{"formula": "bare Rh(111) slab", "case": "Cl atom (bonded to 3 Rh of the surface) of the adsorbed product of the step MoO2Cl2 → MoO2Cl* + Cl*, coverage 1.01 per nm²", "xc": "r2SCAN+rVV10", "remark": "the product may have lower forms", "shortest bond length Cl-Rh (to the surface) [Å]": 2.39, "longest bond length Cl-Rh (to the surface) [Å]": 2.45, "height above the adsorbate-free surface's top heavy atom [Å]": 1.9}
{"formula": "H-terminated Si(111) (one H per surface Si atom)", "case": "etch step (*Si)GeHF2 + HF(g) + H2O(g) → *SiH + GeHF3(g) + H2O(g) (HF breaking the last Ge-Si back bond, with H2O as the proton's relay), 1.15 nm² cell", "xc": "HSE06-D3(BJ)//r2SCAN+rVV10", "remark": "r2SCAN+rVV10 missed its lab check on barriers", "activation barrier (from the adsorbed state) [eV]": 1.96, "transition-state energy (relative to the separated reactants) [eV]": 1.14, "reverse barrier (from the adsorbed products) [eV]": 1.41}
{"formula": "amorphous SiO2 with 4.1 OH groups/nm²", "case": "surface O atom (bonded to Si, and to Si of the adsorbate; 0.4 Å below the adsorbate-free surface's top heavy atom) beside the adsorbed product of the step O-H* + SiH2(NHtBu)2 → O-SiH2(NHtBu)* + tBuNH2, coverage 0.69 per nm²", "xc": "r2SCAN on r2SCAN+rVV10 geometries", "remark": "one small patch, and a learned potential made the glass; the surface is metastable, as it has a lower form; the product may have lower forms", "Bader charge of O (ground state) [e]": -1.63, "Bader charge of O (with the core hole, counting its charge) [e]": -0.90}
{"formula": "an O vacancy in amorphous InGaZnO4 of low density (5.24 g/cm³)", "case": "168-atom sample no. 7", "xc": "DD-PBE0 + transition-state theory with r2SCAN prefactors", "remark": "a learned potential made the glass; not checked against measurements; corrected for the glass's own relaxation; a lower path may be missing", "log10 of the defect's diffusivity in cm²/s (at 100 °C, Fermi level at the conduction band minimum, with trapping at charge 0)": -37.0, "log10 of the defect's diffusivity in cm²/s (at 200 °C, Fermi level at the conduction band minimum, with trapping at charge 0)": -29.3, "log10 of the defect's diffusivity in cm²/s (at 300 °C, Fermi level at the conduction band minimum, with trapping at charge 0)": -24.2, "log10 of the defect's diffusivity in cm²/s (at 400 °C, Fermi level at the conduction band minimum, with trapping at charge 0)": -20.6}
{"formula": "gas-phase ion-pair formation e⁻ + Ge(NHMe)(NEtMe) → Ge(NHMe)⁻ + NEtMe⁺ (rearranged) + e⁻", "xc": "ωB97M-V//ωB97X-D3(BJ)", "remark": "not checked against measurements; a ground state's spin is unsure", "thermochemical threshold energy at 0 K [eV]": 8.02}
{"formula": "CHC_ads → C2_ads + H_ads on silicon-terminated Mo3Si(110)", "xc": "rev-vdW-DF2", "remark": "this method missed its lab check", "activation barrier from the adsorbed reactant [eV]": 0.95}
{"formula": "the gas-phase dissociation GeMe2Br → GeMe2 + Br", "xc": "r2SCAN-D4//ωB97X-D3(BJ)", "remark": "not checked against measurements; a structure keeps a stray imaginary mode", "bond dissociation energy at 0 K [eV]": 2.82}
{"formula": "LuNiSn4", "sg": "Cmmm", "case": "r2SCAN structure, axes a < c < b", "xc": "HSE06", "ballistic conductance per area (across the (111) plane) [×10¹⁵ S/m²]": 0.443}
{"formula": "CH3CH* → CH3C* + H* on Mo(321)", "xc": "harmonic transition-state theory on rev-vdW-DF2", "remark": "this method missed its lab check on barriers", "log10 of the forward rate constant in s⁻¹ (200 °C)": 10.9, "log10 of the forward rate constant in s⁻¹ (300 °C)": 11.3, "log10 of the forward rate constant in s⁻¹ (400 °C)": 11.5, "log10 of the backward rate constant in s⁻¹ (300 °C, per site at unit coverages)": 3.6}
{"formula": "Ta", "sg": "Im-3m", "case": "under a constant hydrostatic pressure of 8 GPa, in tension along [100], other stresses relaxed, stress and strain counted from the hydrostatic state", "xc": "r2SCAN", "distance between the Ta-Ta neighbours that the load stretches most (at 20% tensile strain) [Å]": 3.915}
{"formula": "single Cu adatom on Ru(0001) with Ge in a quarter of its top layer", "xc": "transition-state theory on r2SCAN+rVV10 with PBEsol's prefactor", "remark": "not checked against measurements; the slab's magnetism may be an artefact; the added element's arrangement is assumed", "rate per path of hopping in the easiest direction (25 °C) [s⁻¹]": 8.6e+06, "rate per path of hopping in the easiest direction (100 °C) [s⁻¹]": 9.9e+07, "rate per path of hopping in the easiest direction (250 °C) [s⁻¹]": 1.6e+09, "rate per path of hopping in the easiest direction (400 °C) [s⁻¹]": 7.6e+09}
{"formula": "an extra Mg atom in amorphous Al2SiO5", "case": "Fermi level at mid-gap", "xc": "r2SCAN+rVV10 on r2SCAN geometries", "remark": "not checked against measurements; a learned potential made the glass", "most stable charge state [e]": 2}